DFT results

PET-OMAD-S (machine-learned potential) gives monoclinic ordered RuAl2.25In0.75 (P2/m) a compression modulus of 109 GPa.
SevenNet-l3i5 (machine-learned potential) gives LaAuS2 (Pnnm) a compression modulus of 45 GPa.
r2SCAN gives Mn2FeGa (P4/mmm) (remark: doubtful: it relaxed to a cell whose proportions differ from the given one's by over 8%) a compression modulus of 128 GPa.
PBEsol gives orthorhombic KTlInNbTe4 (I222) a compression modulus of 18 GPa.
SevenNet-0 (machine-learned potential) predicts that Cs2Rb6TeSe3 (Fmm2) has a compression modulus of 13 GPa.
HSE06 gives TiZrCrMo3 (R3m) a compression modulus of 209 GPa.
SevenNet-0 (machine-learned potential) predicts that ZnIn2O2Se2 (C2) has a compression modulus of 48 GPa.
PET-MAD-S 1.6 (machine-learned potential) gives tetragonal zirconium germanide (Zr2Ge) (P4/nmm) a compression modulus of 106 GPa.